First-principles data

When Si2N2O (disilicon dinitride oxide) (space group No. 36) (+3.6% (010) biaxial strain, out-of-plane dimension fixed) is calculated with GW (G0W0@PBE), the calculated smallest direct gap is 6.348 eV.
We ran DFT-PBEsol on MoReSn2Te8 (space group P3m1) and found that its net magnetization is 0.00 μ_B/atom.
We ran DFT-PBE on TiCoNiSi3 (space group R3m) (-1% biaxial strain in the (0001) plane) and found that its volume per atom is 13.7 Å3/atom.
We ran RPBE on a nanosheet of VFeI6 and found that its net magnetization is 0.38 μ_B/atom.
We ran MACE-MPA-0 (machine-learned potential) on CoNi3Si8 (space group No. 47) (ε_[001] = +1.2%, uniaxial) and found that its strain energy is 0.983 meV/atom and its uniaxial tensile stress (negative in compression) is 1.974 GPa.
When Co4FePt3 (space group No. 139) is calculated with r2SCAN+rVV10, the density of states at the Fermi level is 0.881 states/eV per atom and the maximum atom-resolved spin moment is 3.192 μB.
When MoSeTe (space group R3m) (-1% biaxial strain in the (0001) plane) is calculated with DFT (LDA), the strain energy is 2.747 meV/atom and the mean in-plane stress σ∥ (positive = tensile) is -1.957 GPa.
We ran DFT (LDA) on Sr2PdO3 (space group No. 71) (remark: doubtful: the gap is so narrow that the bands may be crossed or inverted) and found that its calculated E_gap is 0.14 eV.